{"formula": "hydroxylated m-HfO2(-111) (2.3 terminal OH, 2.3 bridging OH and 2.3 H2O per nm²)", "case": "reaction O-H* + ZrCp(NMe2)3 → O-Zr(C5H5)(NMe2)2* + HNMe2 (first ligand exchange), 1.31 nm² surface cell", "xc": "RPBE//r²SCAN+rVV10", "remark": "not checked against measurements; includes a rearrangement after desorption", "desorption energy of the volatile product [eV]": -1.24}